Relaxed structures from a DFT study of the aqueous cleavage of the Si-C bond of Si(CH3)(OH)2-CH3 (a cluster model of a low-k organosilicate) by water; 3 further explicit waters

They can include metastable forms and fragments. Learned potentials proposed many of the starting structures.

The reactants' complex (2 C, 16 H, 6 O and 1 Si atoms, singlet), relaxed in B3LYP-D4 in a continuum of water:
25
pbc="F F F"
C -0.532 0.401 -2.483
Si 0.218 -0.375 -0.977
O 1.142 0.731 -0.136
O -1.066 -0.841 -0.019
C 1.339 -1.811 -1.318
O -2.505 1.338 0.878
O -0.281 2.921 0.607
O -0.261 -1.927 2.336
O 1.978 -0.337 2.276
H -1.158 -0.325 -3.027
H -1.165 1.26 -2.207
H 0.253 0.76 -3.169
H -2.081 0.513 0.537
H -0.83 -1.305 0.829
H 1.731 -2.235 -0.379
H 2.196 -1.5 -1.937
H 0.799 -2.608 -1.855
H 0.013 -2.855 2.273
H -1.156 2.466 0.695
H -0.399 3.563 -0.109
H 0.688 1.581 0.108
H -3.238 1.515 0.268
H 0.581 -1.413 2.42
H 1.988 0.358 2.951
H 1.748 0.124 1.434

The products' complex (2 C, 16 H, 6 O and 1 Si atoms, singlet), relaxed in B3LYP-D4 in a continuum of water:
25
pbc="F F F"
C -3.255 -0.038 1.263
Si -1.603 -0.287 0.49
O -0.516 -0.655 1.665
O -1.094 1.076 -0.333
C 2.04 2.057 0.853
O 1.805 -1.705 0.713
O -1.697 -1.453 -0.661
O 0.684 0.83 -2.449
O 0.76 -1.803 -1.837
H -3.215 0.771 2.01
H -3.595 -0.955 1.771
H -4.004 0.235 0.502
H 0.361 -1.026 1.382
H -0.829 1.846 0.195
H 1.349 2.827 0.48
H 1.578 1.536 1.704
H 2.244 1.332 0.052
H 1.541 -1.837 -0.229
H 1.964 -2.597 1.057
H 0.977 -2.405 -2.565
H -0.868 -1.683 -1.148
H 0.052 0.996 -1.71
H 1.496 1.29 -2.186
H 0.844 -0.88 -2.193
H 2.979 2.53 1.174

An intermediate (2 C, 16 H, 6 O and 1 Si atoms, singlet), relaxed in B3LYP-D4 in a continuum of water:
25
pbc="F F F"
C 0.865 1.156 -3.145
Si 0.416 0.213 -1.642
O 1.679 -0.062 -0.706
O -1.006 -0.317 -1.367
C -0.088 2.967 0.005
O -0.623 -0.15 2.741
O -1.884 -1.584 0.769
O 1.573 -1.304 1.522
O 0.06 -3.522 0.883
H 1.608 1.931 -2.904
H 1.319 0.463 -3.875
H -0.026 1.612 -3.599
H 0.882 -0.823 2.042
H -0.197 2.132 0.712
H -0.794 2.847 -0.831
H 0.944 3.005 -0.373
H -0.314 3.91 0.525
H 1.626 -0.573 0.188
H -0.714 0.796 2.549
H -1.599 -1.103 -0.064
H -2.839 -1.728 0.689
H -1.2 -0.602 2.077
H -0.743 -2.946 0.862
H -0.092 -4.142 1.613
H 1.146 -2.175 1.328
